Formula; Symmetry; Method; Remark; Result
CdZn3Te4; P-43m; r2SCAN+rVV10; -; "dω/dP of the highest-frequency phonon 6.6 cm-1/GPa; −∂ln ν/∂ln V for the topmost phonon mode 1.85; smallest Gruneisen parameter of phonon modes at 50 cm-1 and above -1.8; B 49 GPa"
K₂BeO₂; P2₁/c, monoclinic; r2SCAN; without LO-TO splitting; highest-frequency Γ mode without LO–TO splitting 1181 1/cm